When Al2YBN4 (space group P2/m) is calculated with DFT-PBEsol, the E_f is -0.66 eV/atom.
When MgCs2GeS4 (space group I-42m) is calculated with DFT-PBEsol, the E_f is -1.04 eV/atom.
We ran DFT (LDA) on RhBaSi (space group P213) (remark: doubtful: it includes the strain energy of another functional's geometry) and found that its E_f is -0.66 eV/atom.
When Ta2Co5NiAl4 (space group I4/mmm) is calculated with PET-OMat-S (machine-learned potential), the E_f is -0.47 eV/atom.